[Zr(C₂H₂O₃)(OH)₂(H₂O)₃] (solvent: water) (pentagonal bipyramidal, singlet, ligand bound by 1 alcohol O and 1 carboxyl O; ligand, in any protonation state: glycolate) was studied in ωB97M-V/SMD//B3LYP-D4 with 12 explicit outer waters, where its summed IAO partial charge of the outer waters equals 0.06 e.

the CHCO adsorbate on Ru(101̄5) was studied in optB88-vdW//rev-vdW-DF2 (remark: the same calculation in rev-vdW-DF2 missed its lab check), where its E_f [CH₄(g)/H₂O(g)/H₂(g) reference] equals 1.81 eV.

the reaction Ir(acac)(CO)2(g) + 19/2 O3(g) → Ir(s) + 3 CO2(g) + 4 CO(g) + 19/2 O2(g) + 7/2 H2O(g) (acac: acetylacetonate) was studied in rev-vdW-DF2 (remark: this method missed its lab check, putting depositions too far uphill), where its reaction energy (electronic) equals -28.29 eV, its reaction free energy at 200 °C with each gas at 1 bar equals -35.09 eV, its reaction free energy at 300 °C with each gas at 1 bar equals -36.48 eV and its reaction free energy at 400 °C with each gas at 1 bar equals -37.84 eV.

Within harmonic transition-state theory on r2SCAN+rVV10//rev-vdW-DF2, the reaction CH3CHCH2* → CH2CHCH2* + H* on Co/Si-terminated CoSi2(110) (remark: the same calculation in rev-vdW-DF2 missed its lab check on barriers) is found to have a decadic logarithm of the forward rate coefficient in s⁻¹ at 200 °C of 5.8, a decadic logarithm of the forward rate coefficient in s⁻¹ at 300 °C of 7.0, a decadic logarithm of the forward rate coefficient in s⁻¹ at 400 °C of 7.9, a lg(k_rev/s⁻¹) at 300 °C, site-normalised, unit coverages of 8.2 and a log10 of the reaction probability per gas-surface collision at 300 °C of 0.0.

Within r2SCAN+rVV10, Mo(CO)₆ on Mo(110) precovered with 0.5 ML O in threefold hollow sites, (2×1) cell (coverage 0.89 per nm², intact) (remark: at best metastable, as a reacted form is lower in r2SCAN+rVV10) is found to have an E_def,surf of 0.53 eV, a deformation energy of the adsorbate of 2.24 eV, an interaction energy of the deformed adsorbate and surface of -3.70 eV and a nonlocal vdW term of the adsorption energy of -0.89 eV.

an O vacancy near the interface of amorphous Al2O3 on amorphous InGaZnO4 (0.6 Å into the amorphous Al2O3 from interface 1, at a site bonded to 3 Al) was studied in TASK (remark: one site in one model; one charge is only metastable; not converged with the cell's size; a lower structure may be missing; the same calculation in HSE06 missed its lab check), where its Et − Ev (+2/0), a-InGaZnO₄ equals 3.71 eV.

Within a collision-limit estimate on ωB97M-V//PBE0-D3(BJ), the gas-phase reaction TaHF4 → TaHF3 + F (remark: not checked against measurements) is found to have an upper-bound log10 k(p→∞) at 200 °C, with k in s⁻¹ of -46.0, an upper-bound log10 k(p→∞) at 300 °C, with k in s⁻¹ of -34.8 and an upper-bound log10 k(p→∞) at 400 °C, with k in s⁻¹ of -27.0.

Within harmonic transition-state theory on RPBE//rev-vdW-DF2, *MoO₂(NH₂)Br → *MoO₂(HBr)(NH) on β-Mo₂N(001) (Mo/N termination) (remark: the program warned about an electronic state; only an estimate, as no saddle converged) is found to have a decadic logarithm of the forward rate coefficient in s⁻¹ at 200 °C of -13.1, a decadic logarithm of the forward rate coefficient in s⁻¹ at 300 °C of -8.2, a decadic logarithm of the forward rate coefficient in s⁻¹ at 400 °C of -4.8 and a 300 °C reverse rate constant, log10(k/s⁻¹) of 10.4.

the gas-phase ion-pair formation e⁻ + Sn(dmamp) → Sn⁻ + dmamp⁺ (rearranged) + e⁻ (dmamp: 1-dimethylamino-2-methyl-2-propoxo) was studied in r2SCAN-D4//ωB97X-D3(BJ) (remark: not checked against measurements), where its thermodynamic threshold (T = 0 K) equals 7.18 eV.

Within DFT-r2SCAN, H migration by the interstitial mechanism in TiN (Fm-3m) (at the highest saddle for diffusion in three dimensions, H next to 1 N) is found to have a closest H-N contact of 1.36 Å, a separation of the hydrogen atom from the closest ideal H-neighboring nitrogen lattice site of 1.24 Å and a jump length of H of 0.84 Å.

Within DFT-r2SCAN, the hydrogen interstitial paired with sulfur incorporated on the oxygen sublattice in monoclinic hafnium oxide (charge -1, at a 3-fold site of O, C1 symmetry, local vibrational mode: the 2nd highest of 3) is found to have a mode frequency (harmonic) of 1207 1/cm and a harmonic frequency with the defect's H replaced by D of 871 1/cm.

Within PBE0-D3(BJ)/SMD//B3LYP-D4, the aqueous cleavage of the Si-O bond of SiF3-OSi(OH)3 (a cluster model of SiO2) by OH⁻ (3 further explicit waters, etchant at 1 mol/L, associative path) (remark: this method missed its lab check; the vibrations don't confirm a saddle) is found to have a G_rel of the Si–O bond-forming, H-transfer transition state TS1 (25 °C, zero at separated reactants) of -16.2 kJ/mol.